Simulation summary

Calculations on WC-type TaC with WC yield a density of states within about 0.2 eV of the Fermi level of 0.831 states/eV per atom and a mean Fermi velocity of 3.665 10⁵ m/s.
With PBEsol+SOC, we obtain for tetragonal Ba2TaS2Se2 (I4/mmm, #139) a density of states within about 0.2 eV of the Fermi level of 0.474 states/eV per atom.
With DFT-r2SCAN, we obtain for rhombohedral InGaPSb (R3m, #160) (under uniaxial strain of +1.2% in the [0001] direction) a density of states within about 0.2 eV of the Fermi level of 0.060 states/eV per atom, an energy relative to the unstrained cell of 1.296 meV/atom and a uniaxial stress, positive in tension of 1.247 GPa.
Calculations on IrPtGe (P-62m) with DFT-PBEsol yield a density of states within about 0.2 eV of the Fermi level of 0.807 states/eV per atom.
Calculations on BaRhCl6 (R-3m) with DFT-PBEsol yield a density of states within about 0.2 eV of the Fermi level of 0.802 states/eV per atom, a spin polarisation near the Fermi level of -26.27 % and a largest spin moment on one atom of 0.335 μB.
With DFT-PBEsol, we obtain for tetragonal GePb2C2Sn (I-4m2, #119) a density of states within about 0.2 eV of the Fermi level of 0.432 states/eV per atom.
With SG4, we obtain for orthorhombic Ta3Pt4Cu (Pmmm, #47) a density of states within about 0.2 eV of the Fermi level of 0.573 states/eV per atom.
Calculations on tetragonal TiSe2 (P42/mnm, #136) with DFT-PBEsol yield a density of states within about 0.2 eV of the Fermi level of 0.214 states/eV per atom.
Calculations on ZrWS2Te2 (P3m1) (at 4 GPa) with DFT (LDA) yield a density of states within about 0.2 eV of the Fermi level of 0.607 states/eV per atom.
Calculations on trigonal ScGe2InSe5 (P3m1, #156) (at the lattice parameters of ScGe2BiSe5) with DFT-r2SCAN yield a density of states within about 0.2 eV of the Fermi level of 0.305 states/eV per atom.
With rMS-RPBEl, we obtain for cubic ScNbCo4 (F-43m, #216) (ε_biax = +2% in the (110) plane) a density of states within about 0.2 eV of the Fermi level of 1.309 states/eV per atom, an energy relative to the unstrained cell of 10.71 meV/atom and a mean in-plane stress, positive in tension of 6.687 GPa.
With DFT-HSE06, we obtain for TiZrMo2Si2 (I4mm) (on the lattice of TiZrTa2Si2) a density of states within about 0.2 eV of the Fermi level of 0.413 states/eV per atom.
Calculations on trigonal HfZrSe2Te2 (P-3m1, #164) with HSE06+D3(BJ) yield a density of states within about 0.2 eV of the Fermi level of 0.191 states/eV per atom, a shear modulus (Hill average) of 30.77 GPa, a Young's modulus (Hill average) of 73.02 GPa, an elastic constant C11 of 101.3 GPa, an elastic constant C12 of 16.14 GPa and an elastic constant C13 of 13.96 GPa.
With SCAN+rVV10, we obtain for trigonal NiCuSb2 (P-3m1, #164) (ε_biax = -1% in the (11-20) plane) a density of states within about 0.2 eV of the Fermi level of 0.353 states/eV per atom, a mean Fermi velocity of 7.817 10⁵ m/s, an energy relative to the unstrained cell of 2.799 meV/atom and a mean in-plane stress, positive in tension of -2.269 GPa.
Calculations on tetragonal Sc5Co4Ni (P4/mmm, #123) with DFT (LDA) yield a density of states within about 0.2 eV of the Fermi level of 0.665 states/eV per atom and a largest spin moment on one atom of 0.003 μB.
With DFT (LDA), we obtain for tetragonal NbRh2Hg (I4/mmm, #139) (ε_biax = +2% in the (001) plane) a density of states within about 0.2 eV of the Fermi level of 0.423 states/eV per atom, a mean Fermi velocity of 5.329 10⁵ m/s, an energy relative to the unstrained cell of 8.858 meV/atom and a mean in-plane stress, positive in tension of 4.479 GPa.
With LAK, we obtain for TaCr2 (Fd-3m) a density of states within about 0.2 eV of the Fermi level of 0.782 states/eV per atom.
Calculations on InAl3N2As2 (P3m1) with DFT (LDA) yield a density of states within about 0.2 eV of the Fermi level of 0.103 states/eV per atom.
With LDA+SOC, we obtain for rock-salt ZrC (Fm-3m) (-1.5% biaxial strain in the (110) plane) a density of states within about 0.2 eV of the Fermi level of 0.150 states/eV per atom and a mean Fermi velocity of 5.310 10⁵ m/s.
Calculations on orthorhombic Ga4PNSb2 (Amm2, #38) with r2SCAN+SOC yield a density of states within about 0.2 eV of the Fermi level of 0.266 states/eV per atom.
Calculations on Cd3Ga2 (P-3m1) with DFT-HSE06 yield a density of states within about 0.2 eV of the Fermi level of 0.258 states/eV per atom, an elastic constant C11 of 47.50 GPa, an elastic constant C12 of 42.02 GPa, an elastic constant C13 of 38.98 GPa, an elastic constant C33 of 46.42 GPa and an elastic constant C44 of -4.60 GPa.
With DFT (LDA), we obtain for tetragonal CdPdAu6 (I4/mmm, #139) (at 6 GPa) a density of states within about 0.2 eV of the Fermi level of 0.279 states/eV per atom.
With DFT (LDA), we obtain for tetragonal YNb2Ge2 (I4/mmm, #139) (at the lattice parameters of YV2Ge2) a density of states within about 0.2 eV of the Fermi level of 0.299 states/eV per atom.
Calculations on Sn2Se3 (R-3m) with DFT-HSE06 yield a density of states within about 0.2 eV of the Fermi level of 0.281 states/eV per atom.